First-principles data

InHf₄S₈ in R3̄m was studied in r2SCAN+rVV10, where its net magnetic moment μ equals 0.00 Bohr magnetons per atom. Within DFT-r2SCAN, RbPtAs in Cmcm is found to have a net magnetic moment μ of 0.00 Bohr magnetons per atom. Within r2SCAN+rVV10, Zr₂CoCuSn₂ in P3m1 is found to have a net magnetic moment μ of 0.00 Bohr magnetons per atom. Within r2SCAN+rVV10, In₅Bi₃ in I4/mcm is found to have a net magnetic moment μ of 0.00 Bohr magnetons per atom. Within r2SCAN+rVV10, Co₃Ga₂Ge₂ in Immm is found to have a net magnetic moment μ of 0.20 Bohr magnetons per atom. Within DFT-r2SCAN, Ga₂Ti₂O₇ in P2₁/c is found to have a net magnetic moment μ of 0.00 Bohr magnetons per atom. Ba₃Pb₂(BO₃)₃Br in C222₁ was studied in DFT-r2SCAN, where its net magnetic moment μ equals 0.00 Bohr magnetons per atom. Ca₄Zr₃IrV₈O₃₂ in C2 was studied in DFT-r2SCAN (remark: the magnetic order is undecided), where its net magnetic moment μ equals 0.02 Bohr magnetons per atom.